optB88-vdW run on Pd2SrBaTe2 (Pc) finished: effective mass of electrons = 0.24 m0
GFN1-xTB (tight binding) run on W3Se3S2Te (Cm) (remark: doubtful: it relaxed to a cell whose proportions differ from the given one's by over 8%) finished: effective mass of electrons = 0.52 m0
r2SCAN+D3(BJ) run on Ti2ZrHfS8 (P-1) (remark: doubtful) finished: effective mass of electrons = 0.63 m0
DFT-HSE06 run on In5Ga3P4As4 (Cm) finished: effective mass of electrons = 0.07 m0